Calculated properties

formula  space group  system  functional  result
NiCu2Al  R3m  (11-20) facet, 6.5 Å thick  HSE06  DOS near E_F (about ±0.2 eV) 0.274 states/eV per atom
Mg2TiIn3S8  R-3m  neutral sulfur vacancy (next to 3 In and 1 Mg), 28-atom supercell, referenced to the pure elements  PBEsol  formation energy 2.43 eV
Ba3LaSn2O9  P-3m1  -  vdW-DF2  DOS near E_F (about ±0.4 eV) 0.723 states/eV per atom
W2MoGe2Si4  I4mm  -  SevenNet-l3i5 (machine-learned potential)  C44 104.5 GPa; ν (Hill average) 0.314; longitudinal wave speed c_L in a polycrystal 5.991 km s⁻¹; transverse elastic wave velocity in the polycrystal 3.122 km s⁻¹; Θ_D (elastic) 428.9 K